{"formula": "beta-SiC", "case": "Sn substituting for C (SnC), charge state +2, 2 unpaired electrons", "xc": "PBEsol (partly with r2SCAN force constants) + T-matrix", "remark": "not checked against measurements; the defect's scattering is probably a little low; a charged defect's resonance can depend on the cell's size; leaves out scattering by the defect's spin or reorientation; rough, as its electronic state depends on the k-points", "ν_res, lowest resonant scattering frequency of phonons, sharp or broad, from phase shifts [THz]": 3.0}
{"formula": "m-HfO2", "case": "Na substituting for Hf (NaHf), q = -3", "xc": "PBEsol (partly with r2SCAN force constants) + T-matrix", "remark": "not checked against measurements; the defect's scattering is probably a little low; a charged defect's resonance can depend on the cell's size; the host's anharmonic force constants fit less well than usual", "ν_res, lowest resonant scattering frequency of phonons, sharp or broad, from phase shifts [THz]": 4.3}
{"formula": "Ge-I", "case": "substitutional Mo atom (MoGe), uncharged, 2 unpaired e⁻", "xc": "HSE06 (partly with r2SCAN force constants) + T-matrix", "remark": "not checked against measurements; leaves out scattering by the defect's spin or reorientation; from a small supercell, whose images affect the defect strongly", "ν_res, lowest resonant scattering frequency of phonons, sharp or broad, from phase shifts [THz]": 2.0}